Computed values

- ordered GaP0.5Sb0.5 in R3m, at a pressure of 2 GPa: CHGNet 0.3.0 (machine-learned potential) atomic volume 24 Å³/atom